Compound	Space group	Case	Theory	Remark	Result
zincblende InP	F-43m	Cd substituting for In, defect formation energy minimized over growth conditions	r2SCAN+rVV10 with HSE06 band edges	-	formation energy in the 0 charge state with the Fermi level at the valence band maximum 1.09 eV; formation energy in the -1 charge state with the Fermi level at the valence band maximum 1.13 eV
Pt2PdSn	P4/mmm	(001) facet, PdSn termination above 2 Pt	r2SCAN meta-GGA	-	electron work function 4.23 eV
LiTbSe2	R-3m	(0001) facet, a half layer of Li termination above Se	r2SCAN meta-GGA	-	specific surface energy 0.31 J m-2
CoN	F-43m	(110) facet, a half layer of CoN termination above CoN	r2SCAN meta-GGA	-	Δz of surface Co (positive away from the slab center) -0.26 Å; Δz of surface N (positive away from the slab center) -0.05 Å
AgInS1.8Te0.2	I-42d	chemically disordered alloy	r2SCAN+rVV10	-	formation energy from the elements -0.52 eV/atom
Ga3AlN4	P-43m	C substituting for N, defect formation energy minimized over growth conditions	r2SCAN with HSE06 band edges	further charges may be stable	formation energy for E_F in the middle of the band gap 2.33 eV
spinel CdFe2O4	Fd-3m	(311) surface, ending in half a plane of Fe over 2 O	r2SCAN+U	-	specific surface energy 1.26 J m-2
BaAl4S7	Pmn21	S on Al's site, site 4b at 0.25 0.18 0.42	r2SCAN with HSE06 band edges	further charges may be stable	N_unpaired (q = +3) 0.00; N_unpaired (q = +2) 1; N_unpaired (q = +1) 0.00; N_unpaired (q = 0) 1; N_unpaired (q = -1) 0.00; N_unpaired (q = -3) 0.00
NiPt3	Cmmm	(110) surface, ending in 2 Pt over NiPt	r2SCAN meta-GGA	-	electron work function 5.43 eV
β-Ga2O3	C2/m	Be–Zn defect pair (Be_Ga–Zn_Ga)	HSE06 hybrid DFT	the host may rearrange around Be_Ga–Zn_Ga(+1)	binding energy for (Be_Ga–Zn_Ga) (q = +1) formed from Be_Ga (q = 0) + Zn_Ga (q = +1) (isolated defects minus complex) 0.62 eV
S8O	Pca21	neutral S vacancy, site 4a at 0.03 0.53 0.49, S-rich	r2SCAN+rVV10	-	unrelaxed defect formation energy 1.75 eV; change in net magnetic moment 0.0 μ_B
RbI3	Pnma	O substituting for I, multiplicity 4, Wyckoff letter c, fractional position 0.34, 0.25, 0.35	r2SCAN+rVV10 with HSE06 band edges	-	photoluminescence linewidth at 300 K for recombination of a conduction-band electron with the defect in charge state 0 0.34 eV